{"formula": "magnesium mercury zinc sulfide (MgHg2ZnS4)", "sg": "P3m1", "xc": "PET-OMAD-S (machine-learned potential)", "formation energy [eV/atom]": -0.63}